Calculated properties

r²SCAN gives intermetallic Hf3Rh (#225) a near-Fermi-level density of states (DOS, window half-width ≈ 0.2 eV) of 1.220 states/eV per atom, a Fermi-surface average of vF of 3.902 10⁵ m/s, a Drude plasma energy ħω_p averaged over directions of 5.681 eV and a ρ0λ averaged over transport directions of 7.111 10⁻¹⁶ Ω m². r²SCAN+rVV10 gives CuSn3O4 (Pmm2) a near-Fermi-level density of states (DOS, window half-width ≈ 0.2 eV) of 0.214 states/eV per atom. vdW-DF3-opt2 gives titanium vanadium carbide (TiV2C2) (#71) a near-Fermi-level density of states (DOS, window half-width ≈ 0.2 eV) of 0.409 states/eV per atom. mBEEF predicts that Ti2Rh (I4/mmm) (-1% uniaxial strain along [001]) has a near-Fermi-level density of states (DOS, window half-width ≈ 0.2 eV) of 0.428 states/eV per atom, a Fermi-surface average of vF of 4.247 10⁵ m/s, a ΔE vs. the undeformed cell of 1.324 meV/atom and a longitudinal stress in uniaxial tension (+) or compression (−) of -2.174 GPa. HSE06 predicts that fcc iridium (+0.8% isotropic strain within the (111) plane) has a near-Fermi-level density of states (DOS, window half-width ≈ 0.2 eV) of 0.729 states/eV per atom and a Fermi-surface average of vF of 9.438 10⁵ m/s. PBEsol predicts that intermetallic InAl5 (#47) (remark: doubtful) has a near-Fermi-level density of states (DOS, window half-width ≈ 0.2 eV) of 0.387 states/eV per atom. HSE06 gives intermetallic Na5Sn2 (#166) a near-Fermi-level density of states (DOS, window half-width ≈ 0.2 eV) of 0.230 states/eV per atom. r²SCAN+D3(BJ) gives tantalum cadmium chloride (Ta2CdCl6) (#12) (cell parameters taken from V2CdCl6) a near-Fermi-level density of states (DOS, window half-width ≈ 0.2 eV) of 0.267 states/eV per atom. r²SCAN gives Ti4PAsBiSb (P2/m) (-3% biaxial strain in the (001) plane) a near-Fermi-level density of states (DOS, window half-width ≈ 0.2 eV) of 0.641 states/eV per atom, a ΔE vs. the undeformed cell of 17.80 meV/atom and an average in-plane stress (tensile positive) of -5.029 GPa. r²SCAN predicts that Hf2ZrRh (P4/mmm) has a near-Fermi-level density of states (DOS, window half-width ≈ 0.2 eV) of 0.870 states/eV per atom and a Fermi-surface average of vF of 3.631 10⁵ m/s. rVV10 predicts that lithium sulfide (LiS8) (#2) (at 4.5 gigapascals) has a near-Fermi-level density of states (DOS, window half-width ≈ 0.2 eV) of 0.246 states/eV per atom. r²SCAN gives Y2Sc6C (Fm-3m) a near-Fermi-level density of states (DOS, window half-width ≈ 0.2 eV) of 1.696 states/eV per atom. mBEEF gives ordered Hf0.5Ti0.5B2 (#191) a near-Fermi-level density of states (DOS, window half-width ≈ 0.2 eV) of 0.130 states/eV per atom. r²SCAN+SOC gives niobium tungsten silicide (NbWSi) (#69) a near-Fermi-level density of states (DOS, window half-width ≈ 0.2 eV) of 0.727 states/eV per atom. r²SCAN+rVV10 predicts that intermetallic Co4Ti3Al (#229) (cell parameters taken from Co4Ti3Fe) has a near-Fermi-level density of states (DOS, window half-width ≈ 0.2 eV) of 0.452 states/eV per atom, an electron spin polarization in an energy window around EF of 82.20 % and a maximum local spin moment of 1.161 μB. LDA gives intermetallic CaAg2In (#225) (cell parameters taken from YAg2In) a near-Fermi-level density of states (DOS, window half-width ≈ 0.2 eV) of 0.424 states/eV per atom. PBEsol gives Au2SnSTe2 (P3m1) (on the lattice of In2SnSTe2) (remark: doubtful: a control may not isolate what it is meant to, or may not be quite as described) a near-Fermi-level density of states (DOS, window half-width ≈ 0.2 eV) of 0.551 states/eV per atom. r²SCAN predicts that calcium copper germanide (CaCuGe) (#194) (remark: doubtful: it relaxed to a cell whose proportions differ from the given one's by over 8%) has a near-Fermi-level density of states (DOS, window half-width ≈ 0.2 eV) of 0.775 states/eV per atom, a Drude plasma energy ħω_p averaged over directions of 5.091 eV, an in-plane Drude plasma frequency of 6.009 eV, a c-axis Drude plasma frequency of 2.353 eV, a ρ0λ averaged over transport directions of 10.99 10⁻¹⁶ Ω m² and an in-plane ρλ product of 8.913 10⁻¹⁶ Ω m². PBEsol+SOC predicts that Ag2CuIn (Pmm2) has a near-Fermi-level density of states (DOS, window half-width ≈ 0.2 eV) of 0.289 states/eV per atom and a Fermi-surface average of vF of 11.23 10⁵ m/s. r²SCAN-L gives PtMn (Pm-3m) (on the lattice of NiMn) a near-Fermi-level density of states (DOS, window half-width ≈ 0.2 eV) of 0.665 states/eV per atom, a Fermi-surface average of vF of 5.039 10⁵ m/s, an electron spin polarization in an energy window around EF of -43.59 % and a maximum local spin moment of 3.750 μB. In experiments on unstrained PtMn (P4/mmm), the ordered moment is 4.3 μB (for Mn, atomically ordered). WC gives intermetallic Hf2Mo (#139) (cell parameters taken from Ti2Mo) a near-Fermi-level density of states (DOS, window half-width ≈ 0.2 eV) of 1.294 states/eV per atom and a Fermi-surface average of vF of 3.802 10⁵ m/s. HSE06 predicts that HfTaNbC3 (P3m1) (-1.2% biaxial strain in the (11-20) plane) has a near-Fermi-level density of states (DOS, window half-width ≈ 0.2 eV) of 0.208 states/eV per atom. SCAN gives CGe5Si2 (#156) a near-Fermi-level density of states (DOS, window half-width ≈ 0.2 eV) of 0.071 states/eV per atom. r²SCAN-L gives BaGeSb (#187) (cell parameters taken from BaGeAs) a near-Fermi-level density of states (DOS, window half-width ≈ 0.2 eV) of 0.489 states/eV per atom. PBEsol predicts that ordered AlW0.5Mo0.5 (#99) has a near-Fermi-level density of states (DOS, window half-width ≈ 0.2 eV) of 0.473 states/eV per atom, a Fermi-surface average of vF of 4.557 10⁵ m/s, an isotropic shear modulus μ (Hill approximation) of 110.9 GPa, a polycrystalline Young's modulus (Hill) of 277.6 GPa, a C11 of 307.7 GPa and a C12 of 120.5 GPa. LDA predicts that Li5AgCu4 (Cmmm) (-2.25% uniaxial strain along [100], other dimensions held) has a near-Fermi-level density of states (DOS, window half-width ≈ 0.2 eV) of 0.292 states/eV per atom. optB88-vdW gives In2Al3As3Bi2 (R3m) (on the lattice of In2Al3As3Sb2) a near-Fermi-level density of states (DOS, window half-width ≈ 0.2 eV) of 0.110 states/eV per atom. r²SCAN+rVV10 predicts that TiPtNiZn (I-4m2) has a near-Fermi-level density of states (DOS, window half-width ≈ 0.2 eV) of 0.428 states/eV per atom and a Fermi-surface average of vF of 1.934 10⁵ m/s. r²SCAN+SOC predicts that manganese gallium germanide (MnGaGe) (#129) (-3.6% isotropic strain within the (100) plane) has a near-Fermi-level density of states (DOS, window half-width ≈ 0.2 eV) of 0.494 states/eV per atom, a maximum local spin moment of 3.016 μB and a largest magnitude of the atomic orbital moment μL of 0.015 μB. In the lab, unstrained MnGaGe (Cu2Sb type, P4/nmm) shows an ordered moment of 1.66 μB (for Mn, M(I) site). r²SCAN predicts that magnesium gold zinc selenide (MgAuZn2Se4) (#121) (-1.2% isotropic strain within the (001) plane) has a near-Fermi-level density of states (DOS, window half-width ≈ 0.2 eV) of 0.554 states/eV per atom, a ΔE vs. the undeformed cell of 0.984 meV/atom and an average in-plane stress (tensile positive) of -0.629 GPa. WC predicts that intermetallic TiWPtAl5 (#25) has a near-Fermi-level density of states (DOS, window half-width ≈ 0.2 eV) of 0.556 states/eV per atom. HSEsol gives intermetallic Nb2Ru (#139) a near-Fermi-level density of states (DOS, window half-width ≈ 0.2 eV) of 0.547 states/eV per atom, a Fermi-surface average of vF of 5.614 10⁵ m/s, an isotropic shear modulus μ (Hill approximation) of 74.27 GPa, a polycrystalline Young's modulus (Hill) of 202.9 GPa, a C11 of 354.3 GPa and a C12 of 258.3 GPa.